First-principles data

cubic MnO₆ReSn₂ (Fm3̄m) | CHGNet 0.3.0 (machine-learned potential) | lowest q = 0 optical phonon frequency ν_opt (minus sign if imaginary) -205.6 cm^-1
rhombohedral CsGd₄Rb₃Te₈ (R3̄m) | DFT-PBEsol | lowest q = 0 optical phonon frequency ν_opt (minus sign if imaginary) 40.35 cm^-1
tetragonal Pt₃RhSi₄Sr₂ (P4̄m2) | DFT-PBEsol | lowest q = 0 optical phonon frequency ν_opt (minus sign if imaginary) 71.51 cm^-1
orthorhombic Nb₆NiV₅ (Immm) | SevenNet-0 (machine-learned potential) | lowest q = 0 optical phonon frequency ν_opt (minus sign if imaginary) 74.57 cm^-1